| crystal | space group | case | theory | remark | γ_surf [J/m²] |
|---|---|---|---|---|---|
| NaNiGa₂Ge(001) | I4mm, #107 | no spin | r2SCAN | - | 0.9 |
| ordered NiGe₀.₅Si₀.₅(111) | Pmn2₁, #31 | no spin | r2SCAN | - | 1.6 |
| Li₂PrBO₄(213) | I4̄2m, #121 | - | r2SCAN | - | 1.1 |
| NbPt3 | I4/mmm | (114) surface | r2SCAN | - | 2.3 |
| Zr₅Ir₃Au₇(110) | I4mm, #107 | - | r2SCAN | - | 1.3 |
| NaAgBeSiS₄(100) | I4̄, #82 | - | r2SCAN | - | 0.5 |
| BaMg2N2 | P-3m1 | (01-12) surface | r2SCAN | - | 0.7 |
| ordered OsGe₀.₂₅Si₀.₇₅(011̄8) | R3̄m, #166 | - | r2SCAN | - | 1.7 |
| InGa2AlO6 | C2/c | (110) surface | r2SCAN | - | 1.1 |
| CdPtO2(OH)2 | P21/c | (21-1) surface | r2SCAN+rVV10 | - | 1.4 |
| AgCdBeBS₄(101) | I4̄, #82 | - | r2SCAN+rVV10 | - | 0.8 |
| Hf₄ZrC₄(001) | I4/m, #87 | - | r2SCAN | - | 1.9 |
| BaTa₂O₆(100) | P4/mmm, #123 | - | r2SCAN | - | 0.8 |
| MgNi₇Si₄O₁₆(101̄4) | R3̄m, #166 | - | r2SCAN+U | - | 1.6 |
| Sc₅Ge₃(101̄2) | P6₃/mcm, #193 | - | r2SCAN | - | 1.4 |
| SrLa₃Cr₂Ru₂O₁₂(100) | P1, #1 | - | r2SCAN | - | 1.5 |
| Pm₂Sn₂O₇(331) | Fd3̄m, #227 | - | r2SCAN+rVV10 | may be polar | 1.8 |
| HfGeO₄(011) | P2₁/c, #14 | - | r2SCAN | - | 1.2 |
| InSb₂Se₃S₃(101̄) | Cm, #8 | - | r2SCAN+rVV10 | - | 0.2 |
| CuTaO₃(101̄0) | R3̄c, #167 | - | r2SCAN+U+rVV10 | - | 1.1 |
| PtAg₂(010) | Immm, #71 | - | r2SCAN+rVV10 | - | 1.5 |
| Tl2HfO3 | Pnma | (101) surface | r2SCAN+rVV10 | - | 0.3 |
| Li₃Ta₈Ir₈Al₃Sn₅(001) | Cm, #8 | - | r2SCAN | may be polar | 2.4 |
| Y₈AgIn₇O₂₄(110) | P1̄, #2 | - | r2SCAN | - | 1.2 |